DFT results

Compound & Space group & Method & Result \\
\hline
GdMg$_3$ & Fm$\bar{3}$m & DFT (r2SCAN) & wavelength of the dip in R(λ) 420 nm; minimum reflectance of the dip 49 % \\
C24H26N2O14Zn2 & P-1 & r2SCAN+rVV10 & zz component of the N electric-field-gradient tensor in its principal axis system -6.22 ×10²¹ V/m²; η of the EFG at N 0.16; magnitude of the N quadrupole coupling constant 3.08 MHz; highest pure quadrupole resonance frequency of nitrogen 2.43 MHz; zz component of the Zn electric-field-gradient tensor in its principal axis system -2.41 ×10²¹ V/m²; η of the EFG at Zn 0.77 \\
CaY$_6$S$_8$ & Fm$\bar{3}$m & DFT (r2SCAN) & perceptual lightness L* 49; a* value 43; CIELAB b* 39; C* (CIELAB color) 58 \\
Lu$_2$MnSe$_4$ & Fd$\bar{3}$m & r2SCAN+rVV10 & average Bader volume of Lu 14.4 Å3; average Bader volume of Mn 15.8 Å3; average Bader volume of Se 34.6 Å3 \\
CdMn2I6 & C2/m & r2SCAN+U+rVV10 & net magnetic moment μ 0.00 μ_B/atom \\
CaMnO$_3$ & Imma & r2SCAN+U shifted to the HSE06 gap & long-wavelength refractive index 2.57; high-frequency dielectric constant ε$_∞$ 6.61; index of refraction n for 589 nm light 2.88; long-wavelength Δn 0.030; 589 nm birefringence 0.056; absorption threshold for vertical transitions at α = 1 μm⁻¹ 2.65 eV \\
U$_2$Ni$_2$Sn & P4/mbm & DFT (r2SCAN) & DOS at the Fermi level 0.80 per eV per atom \\
MgSc$_2$Hf$_3$N$_6$ & C2/m & DFT (r2SCAN) & compression modulus 230 GPa \\
Sr$_2$Cu$_4$AsP$_3$ & P$\bar{4}$m2 & DFT (r2SCAN) & intensity reflection coefficient at 450 nm 36 %; intensity reflection coefficient at 550 nm 25 %; intensity reflection coefficient at 633 nm 36 %; intensity reflection coefficient at 650 nm 39 % \\
Au3Sb2 & C2/c & DFT (r2SCAN) & N(E$_F$) with SOC 0.37 per eV per atom \\
TlSnAsF$_6$ & P3 & hybrid DFT (HSE06) & calculated E$_{gap}$ 4.32 eV \\
ZnInF3 & Pm-3m & r2SCAN shifted to the HSE06 gap & absorption threshold for vertical transitions at α = 10 μm⁻¹ 4.01 eV; optical absorption coefficient for vertical transitions at a wavelength of 589 nm 0.00 per μm; ideal solar conversion efficiency of a 0.5 micron thick PV cell without phonon-assisted absorption 0.0 % \\
NaLi$_2$In$_6$ & Immm & DFT (r2SCAN) & maximum ρλ over the transport axes 46.9 ×10⁻¹⁶ Ω m² \\
SrNiZn & C2/m & DFT (r2SCAN) & shortest Ni–Ni bond length 2.40 angstrom; minimum nickel–zinc bond distance d$_{min}$ 2.47 angstrom; minimum strontium–nickel bond distance d$_{min}$ 3.07 angstrom \\
MgIn$_2$Te$_2$Se$_2$ & C2 & hybrid DFT (HSE06) & calculated lowest direct bandgap 1.90 eV; calculated E$_g$^SOC 1.74 eV; calculated lowest direct bandgap including spin-orbit interaction 1.74 eV \\
Y3AuN & Pm-3m, No. 221 & DFT (r2SCAN) & zz component of the Y electric-field-gradient tensor in its principal axis system -15.8 ×10²¹ V/m²; η of the EFG at Y 0.00; zz component of the Au electric-field-gradient tensor in its principal axis system 0.00 ×10²¹ V/m²; zz component of the N electric-field-gradient tensor in its principal axis system 0.00 ×10²¹ V/m² \\
Sr3MgCoO6 & C2/c & r2SCAN+U & elastic constant C$_{44}$ 64.6 GPa; elastic constant C$_{55}$ 95.5 GPa; elastic constant C$_{66}$ 62.9 GPa; elastic constant C$_{15}$ 23.6 GPa; elastic constant C$_{25}$ -14.0 GPa; elastic constant C$_{35}$ -2.8 GPa \\
Cs$_2$Ti$_2$O$_5$ & C2/m & DFT (r2SCAN) & zz component of the Cs electric-field-gradient tensor in its principal axis system -8.98 ×10²¹ V/m²; η of the EFG at Cs 0.93; magnitude of the Cs quadrupole coupling constant 0.745 MHz; highest pure quadrupole resonance frequency of cesium 0.145 MHz; zz component of the Ti electric-field-gradient tensor in its principal axis system -1.80 ×10²¹ V/m²; η of the EFG at Ti 0.49 \\
LaY5Al3 & P-62m & DFT (r2SCAN) & minimum yttrium–aluminum bond distance d$_{min}$ 2.99 angstrom; shortest La–La bond length 3.00 angstrom; shortest Y–Y bond length 3.25 angstrom \\
Rb$_3$AgSe$_4$ & Immm & hybrid DFT (HSE06) & calculated E$_{gap}$ 0.37 eV \\
Ca$_5$AgZn$_4$ & P4/mmm & DFT (r2SCAN) & intensity reflection coefficient at 450 nm 54 %; intensity reflection coefficient at 550 nm 51 %; intensity reflection coefficient at 633 nm 52 %; intensity reflection coefficient at 650 nm 58 % \\
Rb$_2$NaPaS$_4$ & P2/m & r2SCAN+rVV10 shifted to the HSE06 gap & absorption threshold for vertical transitions at α = 1 μm⁻¹ 3.04 eV; calculated onset–gap separation (E$_{onset}$ − E$_{gap}$) 0.22 eV; absorption threshold for vertical transitions at α = 10 μm⁻¹ 3.30 eV; optical absorption coefficient for vertical transitions at a wavelength of 589 nm 0.00 per μm; ideal solar conversion efficiency of a 0.5 micron thick PV cell without phonon-assisted absorption 4.2 % \\
Cs$_2$Na$_2$CeS$_4$ & C2/m & r2SCAN+rVV10 & m$_h$* (4° from a) 1.8 m0; hole effective mass along [010] 2.1 m0; valence-band hole effective mass at an angle of 4° to the reciprocal axis c* 4.6 m0 \\
Sr$_2$MgAu$_3$Ga$_4$ & P$\bar{4}$m2 & DFT (r2SCAN) & formation energy per atom -0.58 eV per atom \\